Calculated properties

| crystal | functional | remark | ε_s |
|---|---|---|---|
| melt-quenched amorphous Hf₂₁.₆Zr₆.₉Al₅.₈O₆₅.₇ | r2SCAN meta-GGA | a learned potential made the glass | 18.869 |
| melt-quenched amorphous Al–Hf–O–N (30 at.% Al, 9 at.% Hf, 57.4 at.% O and 3.7 at.% N) | r2SCAN meta-GGA | a learned potential made the glass | 11.118 |
| amorphous Al60Sc21Si14Hf5 oxynitride with 31% N | r2SCAN meta-GGA | a learned potential made the glass | 12.290 |
| melt-quenched amorphous Ti₁₄.₃Te₁₉O₆₆.₇ | r2SCAN meta-GGA | a learned potential made the glass | 24.950 |
| amorphous Ge31Si26Se22Te21 | r2SCAN meta-GGA | a learned potential made the glass | 15.503 |
| amorphous B63Si19Al18 oxide | r2SCAN meta-GGA | a learned potential made the glass | 4.123 |
| melt-quenched amorphous In₂₈.₁Ga₉.₁Sn₂.₄O₆₀.₅ | r2SCAN meta-GGA | a learned potential made the glass | 15.102 |
| melt-quenched amorphous Si₂₄.₃Al₈.₂Ca₃.₂O₆₄.₂ | r2SCAN meta-GGA | a learned potential made the glass | 5.450 |
| melt-quenched amorphous Al–Si–O–N (23.7 at.% Al, 17.2 at.% Si, 37.2 at.% O and 21.9 at.% N) | r2SCAN meta-GGA | a learned potential made the glass | 8.498 |
| melt-quenched amorphous Hf–Si–Al–O–N (20.4 at.% Hf, 9.4 at.% Si, 7.9 at.% Al, 43.6 at.% O and 18.7 at.% N) | r2SCAN meta-GGA | a learned potential made the glass | 15.365 |
| amorphous Si53B47 oxynitride with 35% N | r2SCAN meta-GGA | a learned potential made the glass | 4.906 |
| amorphous La57Hf22Zr16Si5 oxynitride with 16% N | r2SCAN meta-GGA | a learned potential made the glass | 23.545 |
| amorphous Al55Zr29Si16 oxynitride with 22% N | r2SCAN meta-GGA | a learned potential made the glass | 13.866 |
| melt-quenched amorphous In₂₂.₆Sn₁₂.₆Si₁.₉O₆₂.₉ | r2SCAN meta-GGA | a learned potential made the glass | 15.756 |
| melt-quenched amorphous Si₂₇.₁Al₄.₉Mg₃.₂O₆₄.₈ | r2SCAN meta-GGA | a learned potential made the glass | 4.647 |
| melt-quenched amorphous Hf₂₀.₁Al₁₅.₈O₆₄ | r2SCAN meta-GGA | a learned potential made the glass | 15.357 |